Simulation summary

MACE-MPA-0 (machine-learned potential) predicts that WPtNi2 (#119) has a volume of 13.3 Å³ per atom.
MACE-MPA-0 (machine-learned potential) predicts that InBiS2 (#166) has a volume of 26.0 Å³ per atom.
PBE0 predicts that ordered In0.5Ga0.5As0.5Sb0.5 (#156) has a volume of 28.4 Å³ per atom.
mBEEF predicts that ZnTaNbN4 (#74) has a volume of 11.9 Å³ per atom.
r2SCAN gives SnGe3Si3C (#6) a volume of 20.1 Å³ per atom.
PET-OMat-S (machine-learned potential) gives TaSi2C3 (Cmc21) a volume of 11.4 Å³ per atom.
PET-OMat-S (machine-learned potential) gives Cr4AgZnTe2Se6 (R3m) a volume of 22.8 Å³ per atom.
HSE06 gives ScCrW4 (#8) a volume of 15.8 Å³ per atom.